Computed values

- gaseous Pt(OH)(acac), name: (acetylacetonato)(hydroxo)platinum: binary-encounter-Bethe (BEB) theory on G0W0 levels//ωB97X-D3(BJ) (remark: not checked against measurements) total ionisation cross section σ_ion for 70 eV electrons 25.2 Å², total ionisation cross section σ_ion for 100 eV electrons 24.9 Å², total ionisation cross section σ_ion for 200 eV electrons 20.3 Å², total ionisation cross section σ_ion for 500 eV electrons 12.3 Å², total ionisation cross section σ_ion for 1000 eV electrons 7.51 Å²